Calculated properties

According to r2SCAN, CdTe (F-43m) with Sb on 6.25% of the Te sites (9.0×10²⁰ cm⁻³) (periodic array of neutral dopants, at the undoped r2SCAN+rVV10 lattice, no spin-orbit coupling) (remark: not checked against measurements) has an EV − EF (undoped host with the same number of holes in jellium) of 0.196 eV.